First-principles data

AgNiTe2 (space group No. 166), neutral vacancy on the Te sublattice, 28-atom cell
functional: PBEsol+DMFT
largest lasting moment of a d shell in the paramagnet: 0.168 μB
largest instantaneous moment of a d shell: 1.017 μB

GdCo9Si2 (space group No. 141), substitutional Ni impurity at the Co site (12-fold site), 1 in 18
functional: PBEsol+DMFT
largest lasting moment of a d shell in the paramagnet: 0.441 μB
largest instantaneous moment of a d shell: 1.476 μB

RhCo3 (0001) (space group No. 194), 4.1 Å film
functional: PBEsol+DMFT
largest lasting moment of a d shell in the paramagnet: 1.123 μB
largest instantaneous moment of a d shell: 1.749 μB
mass enhancement of the quasiparticles: 2.720

ScTiO (110) (space group No. 129), 4.4 Å film
functional: PBEsol+DMFT
largest lasting moment of a d shell in the paramagnet: 0.159 μB
largest instantaneous moment of a d shell: 1.639 μB
mass enhancement of the quasiparticles: 1.144

Mn3Cu3Se8 (space group No. 166)
functional: PBEsol+DMFT
largest lasting moment of a d shell in the paramagnet: 3.376 μB
largest instantaneous moment of a d shell: 3.587 μB

BaSrNiBiO6 (space group No. 119)
functional: PBEsol+DMFT
largest lasting moment of a d shell in the paramagnet: 0.232 μB
largest instantaneous moment of a d shell: 1.260 μB
mass enhancement of the quasiparticles: 1.429

Cr2MoVN4 (11-20) (space group No. 187), 4.1 Å film
functional: PBEsol+DMFT
remark: doubtful: the result may owe much to the strain of another method's geometry
largest lasting moment of a d shell in the paramagnet: 2.122 μB
largest instantaneous moment of a d shell: 2.754 μB

L12 TiCo3 (space group Pm-3m)
functional: PBEsol+DMFT
largest lasting moment of a d shell in the paramagnet: 0.380 μB
largest instantaneous moment of a d shell: 1.616 μB

IrCo2Ga (space group No. 216), substitutional Mn impurity at the Co site (next to 4 Co and 4 Ir), 12.5% Mn
functional: PBEsol+DMFT
largest lasting moment of a d shell in the paramagnet: 3.440 μB
largest instantaneous moment of a d shell: 3.634 μB

Co3Pt (100) (space group No. 139), 3.6 Å film
functional: PBEsol+DMFT
largest lasting moment of a d shell in the paramagnet: 1.706 μB
largest instantaneous moment of a d shell: 1.912 μB

ruthenium diboride (space group No. 59)
functional: PBEsol+DMFT
largest lasting moment of a d shell in the paramagnet: 0.047 μB
largest instantaneous moment of a d shell: 1.503 μB
mass enhancement of the quasiparticles: 1.072

YCo2Ga2 (100) (space group No. 139), 4.0 Å film
functional: PBEsol+DMFT
largest lasting moment of a d shell in the paramagnet: 0.376 μB
largest instantaneous moment of a d shell: 1.444 μB
mass enhancement of the quasiparticles: 1.463

LaNi2Ga (10-10) (space group No. 194), 3.6 Å film
functional: PBEsol+DMFT
largest lasting moment of a d shell in the paramagnet: 0.038 μB
largest instantaneous moment of a d shell: 0.993 μB
mass enhancement of the quasiparticles: 1.154

BaNb7O9 (space group No. 123)
functional: PBEsol+DMFT
largest lasting moment of a d shell in the paramagnet: 0.114 μB
largest instantaneous moment of a d shell: 1.578 μB

ScRh2Si (space group No. 139)
functional: PBEsol+DMFT
largest lasting moment of a d shell in the paramagnet: 0.036 μB
largest instantaneous moment of a d shell: 1.183 μB
mass enhancement of the quasiparticles: 1.063

MnAlF5 (space group No. 63), substitutional Cu impurity at the Mn site, 1 in 6
functional: PBEsol+DMFT
largest lasting moment of a d shell in the paramagnet: 4.923 μB
largest instantaneous moment of a d shell: 4.931 μB